Computed values

DFT-LDA gives Sc2TeSe (P-6m2) a Debye temperature (elastic) of 351.7 K.